Simulation summary

MoS₂ monolayer after addition of O at an areal density of 5.7 per square nanometre, recoil ejection of S from the surface, kick along the outward normal to the S atom, which has 2 S-Mo and 1 S-S bonds to the surface and lies 4.55 Å below the highest atom, 1.40 nm² cell at 0 K | r2SCAN molecular dynamics (remark: not checked against measurements) | outward kinetic energy left to the S once it has escaped (estimated after a recoil of 6.802 eV): 0.85 eV | outward kinetic energy left to the S once it has escaped (estimated after a recoil of 7.177 eV): 1.16 eV